Calculated properties

r2SCAN predicts that RhAlF6 (space group R-3) (remark: doubtful) has a hole mass (harmonic mean over directions) of 6.192 m_e.
r²SCAN+rVV10 gives ZnSr2BaSi2O8 (space group P-3m1) (remark: doubtful) a hole mass (harmonic mean over directions) of 3.457 m_e.
optPBE-vdW gives GaBP2 (space group P-4m2) a hole mass (harmonic mean over directions) of 0.250 m_e, a shear modulus (Hill average) of 80.77 GPa, a Young's modulus (Hill average) of 193.0 GPa, an elastic constant C11 of 217.5 GPa and an elastic constant C12 of 28.25 GPa.
PBEsol+U+D4 predicts that HgZnS2 (space group P3m1) (remark: doubtful: the gap is so narrow that the bands may be inverted) has a hole mass (harmonic mean over directions) of 0.170 m_e.
TM predicts that CaBa2SiO5 (space group P-42m) (remark: doubtful) has a hole mass (harmonic mean over directions) of 1.020 m_e.
PBEsol+SOC gives Li2BaSnTe2Se2 (space group Fmm2) a hole mass (harmonic mean over directions) of 0.577 m_e.
LDA predicts that SnMg2SiN4 (space group I-4) has a hole mass (harmonic mean over directions) of 1.059 m_e.
r²SCAN+rVV10 gives In3B2P3As2 (space group Imm2) (remark: doubtful: the gap is so narrow that the bands may be inverted) a hole mass (harmonic mean over directions) of 0.129 m_e.
mBEEF predicts that sodium aluminum molybdate (NaAlMo2O8) (space group P-3m1) has a hole mass (harmonic mean over directions) of 2.650 m_e.
PBEsol predicts that ZnCaBa2O4 (space group Cmmm) has a hole mass (harmonic mean over directions) of 1.089 m_e and a highest zone-centre vibration of the computed cell of 463.4 cm⁻¹.
GAM gives PtSrO3 (space group Cmcm) (remark: doubtful) a hole mass (harmonic mean over directions) of 2.194 m_e.
LMBJ gives ZnMgK2As2 (space group P-4m2) (remark: doubtful) a hole mass (harmonic mean over directions) of 0.650 m_e.
HISS+SOC predicts that LiGaSeS (space group I212121) has a hole mass (harmonic mean over directions) of 0.539 m_e, a shear modulus (Hill average) of 23.63 GPa, a Young's modulus (Hill average) of 60.62 GPa, a highest zone-centre vibration of the computed cell of 365.9 cm⁻¹, an energy of mixing from LiGaS2 and LiGaSe2 in the I-42d structure of 5.769 meV/atom and a Poisson's ratio (Hill average) of 0.283.
TASK gives SnGa4Sb2Te (space group I-42m) a hole mass (harmonic mean over directions) of 0.093 m_e.
PBEsol predicts that Al2GaScN4 (space group Cmmm) has a hole mass (harmonic mean over directions) of 0.593 m_e, a shear modulus (Hill average) of 156.9 GPa, a Young's modulus (Hill average) of 386.2 GPa, a Poisson's ratio (Hill average) of 0.231 and a longitudinal speed of sound in a polycrystal of 9.484 km/s.
BLYP gives cubic perovskite cesium magnesium chloride a hole mass (harmonic mean over directions) of 1.502 m_e, a shear modulus (Hill average) of 16.28 GPa, a Young's modulus (Hill average) of 40.90 GPa, an elastic constant C11 of 44.51 GPa and an elastic constant C12 of 19.76 GPa.
rVV10 gives Tl3La3SeS2Te3 (space group Cm) a hole mass (harmonic mean over directions) of 0.346 m_e.
PBEsol gives ScCu2GaO4 (space group P-3m1) (remark: doubtful) a hole mass (harmonic mean over directions) of 1.372 m_e.
BEEF-vdW gives GaIrNbLi (space group F-43m) a hole mass (harmonic mean over directions) of 0.251 m_e.
r2SCAN gives CsNa2LaI6 (space group R3) (remark: doubtful) a hole mass (harmonic mean over directions) of 1.860 m_e.
r2SCAN gives NbTaRb2O6 (space group R3m) (remark: doubtful) a hole mass (harmonic mean over directions) of 1.792 m_e.
PBEsol gives Mg5CaAs4 (space group P-3m1) a hole mass (harmonic mean over directions) of 0.201 m_e, a shear modulus (Hill average) of 30.88 GPa, a Young's modulus (Hill average) of 78.06 GPa, an elastic constant C11 of 102.5 GPa and an elastic constant C12 of 44.12 GPa.
PBEsol gives RbTlO2 (space group R3m) (remark: doubtful) a hole mass (harmonic mean over directions) of 1.755 m_e.
r2SCAN predicts that RbScZnBr3Cl3 (space group P1) (remark: doubtful) has a hole mass (harmonic mean over directions) of 2.241 m_e.
mTASK gives AlSc5N6 (space group Cmmm) a hole mass (harmonic mean over directions) of 0.338 m_e.
SG4 predicts that Sn2AuI7 (space group P-1) (remark: doubtful) has a hole mass (harmonic mean over directions) of 0.434 m_e.
r2SCAN gives Mg2RaTeS2 (space group Immm) (remark: doubtful) a hole mass (harmonic mean over directions) of 0.456 m_e.
r2SCAN predicts that Al4InP4Sb (space group R3m) has a hole mass (harmonic mean over directions) of 0.289 m_e.
PBEsol+D3(BJ) gives Zn2CdMgTe2S2 (space group Cm) (remark: doubtful) a hole mass (harmonic mean over directions) of 0.280 m_e.
r²SCAN+rVV10 predicts that InBN2 (space group P-4m2) has a hole mass (harmonic mean over directions) of 0.342 m_e.
OFR2 predicts that AcBr2I (space group Cmcm) has a hole mass (harmonic mean over directions) of 0.813 m_e.
PBEsol gives Rb2AuCl (space group R3m) a hole mass (harmonic mean over directions) of 2.656 m_e, a shear modulus (Hill average) of 5.72 GPa, a Young's modulus (Hill average) of 15.03 GPa, an elastic constant C11 of 17.84 GPa and an elastic constant C12 of 9.92 GPa.